Calculated properties

Calculations on triclinic La5Y11O24 [No. 1] with HSE06 hybrid DFT yield an electronic permittivity of 3.63, a refractive index of 1.90, a birefringence of 0.004, a reflectance below the gap of 0.097 and an electronic polarisability of 71.2 Å³ per formula unit.
Calculations on B2 BaTe with HSE06 hybrid DFT yield an electronic permittivity of 6.91, a refractive index of 2.63, a birefringence of 0.000, a reflectance below the gap of 0.201 and an electronic polarisability of 11.8 Å³ per formula unit. Experiment gives BaTe (cubic, Fm-3m) a refractive index of 2.44 (at 589 nm, 298 K). Experiment gives BaTe (rock-salt, Fm-3m) an electronic permittivity of 5.66.